{"formula": "SiGe cluster model Ge(OH)3-SiH3 at the intermediate stage of aqueous H3O⁺ acid hydrolysis of its Ge-Si bond", "case": "3 further explicit waters, etchant at 1 mol/L, dissociative path; at this point: with the bond broken and nothing in its place", "xc": "B3LYP-D4/C-PCM", "Ge-Si distance (bond to the leaving group) [Å]": 3.188}